Calculated properties

crystal & space group & method & remark & E$_{form}$ [eV/atom] \\
\hline
Sr3Te2O9 & R-3c & GGA-PBE & doubtful: it includes the strain energy of another functional's geometry & -1.67 \\
Pb2Si3C3Sn2 & R3m & GGA-PBE & - & 0.42 \\
Sc3AlN4 & P-6m2 & PET-OMAD-S (machine-learned potential) & - & -1.74 \\
Zr$_{2}$S$_{3}$Se & P3m1, trigonal & LDA & doubtful: it includes the strain energy of another functional's geometry & -1.60 \\
TaRuCu$_{2}$ & P4/mmm, tetragonal & GGA-PBE & - & -0.02 \\
MgZn$_{5}$O$_{6}$ & P3m1, trigonal & GGA-PBEsol & - & -1.76 \\
HfGeSi$_{2}$O$_{8}$ & I-4m2, tetragonal & GGA-PBE & doubtful: it includes the strain energy of another functional's geometry & -2.38 \\
ZrSi2CGe2 & P3m1 & GGA-PBE & - & 0.15 \\